First-principles data

SbI3Cl8 [P-1] by r²SCAN+rVV10 → Vzz(Sb) 10.3 ×10²¹ V/m², quadrupole asymmetry parameter for antimony 0.42, Sb quadrupolar coupling constant CQ (absolute value) 135 MHz, highest ν_NQR(Sb) 39.2 MHz
Bi3CrSe6 [P21/m] by r²SCAN+rVV10 → mean Bader effective charge QB of Bi 1.12 e, mean Bader effective charge QB of Cr 1.25 e, mean Bader effective charge QB of Se -0.77 e
K₃Ir₂O₆ [R-3] by HSE → theoretical lowest direct bandgap 1.05 eV
MgMnPdPt [I-4m2] by r²SCAN → Vzz(Mg) -0.37 ×10²¹ V/m², quadrupole asymmetry parameter for magnesium 0.00, Mg quadrupolar coupling constant CQ (absolute value) 1.78 MHz, highest ν_NQR(Mg) 0.534 MHz, Vzz(Mn) -1.53 ×10²¹ V/m², quadrupole asymmetry parameter for manganese 0.00
SrY₃Ru [P6₃/mmc] by r²SCAN → mean atomic volume 32.8 Å³/atom
Y2SnAs [Cmcm] by r²SCAN+rVV10 → second-order elastic constant C44 29.8 GPa, second-order elastic constant C55 80.7 GPa, second-order elastic constant C66 40.7 GPa
Ce₂Fe₂O₅S₂ [I4/mmm] by r²SCAN → mn* parallel to the (001) plane 2.7 mₑ
Na₂CuCdF₆ [P2₁/c] by r²SCAN+U → energy above hull (E_hull) 33 meV/atom, density ρ 4.38 g/cm^3
CePt3B [P4mm] by r²SCAN → worst-axis resistivity scaling figure of merit ρ0 × λ 33.0 ×10⁻¹⁶ Ω m², spin polarization of the current -47 %
CePd₂As₂ [I4/mmm] by r²SCAN → volume dependence of the magnetic moment, ∂ln m/∂ln V 0.75, bulk modulus −V(∂P/∂V) 108 GPa
GdSbAt6 [C2] by r²SCAN+rVV10 → formation enthalpy -0.76 eV atom⁻¹
PdCuAl [Cmcm] by r²SCAN → shortest Cu–Al distance 2.51 Å, shortest Pd–Al distance 2.58 Å
Ag₅Ga [C2/m] by r²SCAN → density of states at the Fermi level 0.27 per eV per atom
PaTe₂At₂ [C2/m] by r²SCAN+rVV10 → mean atomic volume 40.1 Å³/atom
C₁₈H₁₇FO₂S [P-1] by r²SCAN+rVV10 shifted to the HSE06 gap → direct absorption onset at α = 1 μm⁻¹ 4.35 eV, theoretical E_onset − Eg 0.04 eV, direct absorption onset at α = 10 μm⁻¹ 4.58 eV, α at 589 nm (direct transitions only) 0.00 per μm, ideal solar cell efficiency for a 0.5 μm thick absorber with direct absorption only 0.0 %
LaBr₂F [R3m] by r²SCAN+rVV10 → Bader volume averaged over La sites 19.3 Å³, Bader volume averaged over Br sites 37.4 Å³, Bader volume averaged over F sites 12.1 Å³